DFT results

| Crystal | Space group | System | Functional | Semilocal ionization energy [eV] | CBM depth below vacuum (semi-local functional) [eV] |
|---|---|---|---|---|---|
| corundum-type Mg4Ta2O9 | P-3c1 | (10-12) surface | DFT-r2SCAN | 7.48 | 2.57 |